formula	space group	case	theory	remark	result
Co3PdPtNi3	Fmmm	-	r2SCAN	-	mean bond length at the Pd site for 12-fold coordination 2.570 Å
GaMnPd2	I4/mmm	(100) facet, 7.9 Å film	HSE06	doubtful: it includes the strain energy of another functional's geometry	E_surf 1.3 J/m2
CrNa2O4Sc	P2/m	V(O) (q = 0) defect (6-fold site), 32-atom cell, from the pure elements	r2SCAN	-	formation energy 6.4 eV
CsSSe2V	P-1	(010) facet, 19.7 Å film	PBEsol	-	magnetization M 0.0 μ_B/atom